DFT results

When SrPdGe3 (space group Fmm2) is calculated with AM05, the density of states N(E) averaged over approximately E<sub>F</sub> ± 0.4 eV is 0.327 states/eV per atom. When TiTaWAg (space group P4mm) is calculated with N12-SX, the density of states N(E) averaged over approximately E<sub>F</sub> ± 0.2 eV is 0.701 states/eV per atom and the average electron speed at the Fermi level is 4.584 10⁵ m/s. When Fe5Ni (space group P4/mmm) is calculated with r2SCAN+rVV10 (remark: not the ground state), the density of states N(E) averaged over approximately E<sub>F</sub> ± 0.2 eV is 0.692 states/eV per atom, the spin polarisation in the vicinity of the Fermi level is -61.84 % and the maximum local spin moment is 2.824 Bohr magnetons. We ran mBEEF on AuGaSnS<sub>4</sub> (space group I-4) and found that its formation energy is -0.40 eV atom⁻¹.